First-principles data

## MnBAsO [Pmc21], at 3 gigapascals
DFT (PBEsol) results
magnetization M: 0.00 Bohr magnetons per atom